First-principles data

(0001) surface of β-Si3N4 terminated by OH (6.0 nm⁻²) and NH (6.0 nm⁻²), etch step (*N)2(*NH)Si(OH) + HF(g) → (*N)(*NH)SiF(OH) + *NH (HF breaking the Si-N back bond (to *N)), 1.50 nm² surface cell by r2SCAN+rVV10 (remark: the surface is metastable, as it has a lower form) => new Si-F bond length in the product 1.61 angstrom, new N-H bond length in the product 1.02 angstrom
hydroxylated α-quartz SiO2(0001) (9.7 geminal silanols/nm²), etch step (*O)2SiF(OH) + HF(g) → (*O)2SiF2 + H2O(g) (HF replacing OH), 1.44 nm² surface cell by r2SCAN+rVV10 => new Si-F bond length in the product 1.58 angstrom
Si(111) with one H bonded to every outermost Si atom, etch step (*Si)2SiF2 + HF(g) + H2O(g) → (*Si)SiF3 + *SiH + H2O(g) (HF breaking the Si-Si back bond, with H2O as the proton's relay; once the site has reacted with 1 HF), 1.15 nm² surface cell by r2SCAN+rVV10 => new Si–F bond length in the product 1.59 angstrom, new Si–H bond length in the product 1.47 angstrom
4H-SiC(0001), with one H on each top Si atom, etch step (*C)3SiF + HF(g) + H2O(g) → (*C)2SiF2 + *CH + H2O(g) (HF breaking the Si-C back bond, with H2O as the proton's relay), 0.98 nm² cell by r2SCAN+rVV10 (remark: on the hexagonally stacked one of this polytype's two terraces) => new Si-F bond length in the product 1.60 angstrom, new C-H bond length in the product 1.08 angstrom
Si0.5Ge0.5(100)-(2×1), with one H on each dimer atom, etch step (*Ge)(*GeH)(*Si)SiF + HF(g) → (*GeH)(*Si)SiF2 + *GeH (HF breaking the Si-Ge back bond), at the Si that starts bonded to F at 1.61, Si at 2.36, Ge at 2.39 and Ge at 2.46 Å, whose 2.39 Å bond breaks, 1.22 nm² cell by r2SCAN+rVV10 (remark: one random arrangement of the alloy) => new Si-F bond length in the product 1.60 angstrom, new Ge-H bond length in the product 1.54 angstrom
non-crystalline Si2N2O with functional groups at areal densities of 1.7 nm⁻² (NH2), 3.4 nm⁻² (OH) and 3.4 nm⁻² (NH), etch step (*NH)(*O)SiF2 + HF(g) + H2O(g) → (*O)SiF3···*NH2 + H2O(g) (HF adding across the Si-N back bond, with H2O as the proton's relay; once the site has reacted with 1 HF), 1.18 nm² cell, at the silicon atom that initially has bonds of 1.58 and 1.60 Å to fluorine, 1.62 Å to oxygen and 1.68 Å to nitrogen by r2SCAN+rVV10 (remark: its edge-sharing tetrahedra may be unusually reactive; one patch of a glass that a learned potential made; one site of one small amorphous model; other bonds change too; the surface is metastable, as it has a lower form) => new Si-F bond length in the product 1.67 angstrom, new N-H bond length in the product 1.02 angstrom